Q: What does PBE+U give for AlLiNi3O5 (space group C2/m, No. 12)?
A: The volume is 8.9 Å3/atom.

Q: What does PET-MAD-S 1.6 (machine-learned potential) give for HfZrTiN3 (space group Imm2)?
A: The volume is 11.2 Å3/atom.